First-principles data

Formula; Space group; Method; Result
tetragonal CsCdIn2Cl5; I4/mcm; r2SCAN+rVV10; energy of formation -1.43 eV per atom
orthorhombic Mg2NbIr2; Cmmm; r²SCAN; "permittivity at 633 nm (ε1) 2.8; permittivity at 633 nm (ε2) 26"
NbB3; C2/c; r²SCAN; "interband ε2 (0.5 eV) 74; interband ε2 (0.75 eV) 64; interband ε2 (1 eV) 48; interband ε2 (1.25 eV) 33; interband ε2 (1.5 eV) 26; interband ε2 (2 eV) 19"
monoclinic C6H4Cl2O2; P21/c; r2SCAN+rVV10 shifted to the HSE06 gap; "refractive index at long wavelengths 1.81; electronic permittivity 3.26; refractive index at 589 nm 1.85; birefringence at long wavelengths 0.459; birefringence at 589 nm 0.510; Abbe number 23"
hexagonal Ce3ZnAlS7; P63; r²SCAN; site moments (Ce) 0.99 μB
NbMnSb; F-43m; r²SCAN; "sizes of spin moments (with spin-orbit coupling, Nb) 0.84 μB; sizes of spin moments (with spin-orbit coupling, Mn) 2.16 μB; net spin moment (with spin-orbit coupling) 1.00 μB per formula unit"
orthorhombic K2YNb5O15; Cmmm; r²SCAN; mean electron mass 0.63 electron masses
orthorhombic C17H14O3; Cmc21; r2SCAN+rVV10; "energy above hull 186 meV/atom; cohesive energy 5.24 eV/atom; density 1.47 g/cm³"
hexagonal ScNi2Al3; P6/mmm; r²SCAN; bulk modulus 130 GPa
monoclinic MgGaAlGe; Pm; r²SCAN; "plasma frequency 6.83 eV; rms Fermi velocity 10.9 ×10⁵ m/s; resistivity times mean free path 12.3 ×10⁻¹⁶ Ω m²; lowest plasma frequency 4.55 eV; highest plasma frequency 9.34 eV; resistivity times mean free path along best axis 7.44 ×10⁻¹⁶ Ω m²"
rhombohedral Hf8C5; R-3m; r²SCAN; "states at the Fermi level per eV per atom of its element (Hf 5d) 0.43; states at the Fermi level per eV per atom of its element (C 2p) 0.058"
monoclinic samarium hydroxide sulfate; P21/c; r²SCAN; elastic constant (C46) 18.1 GPa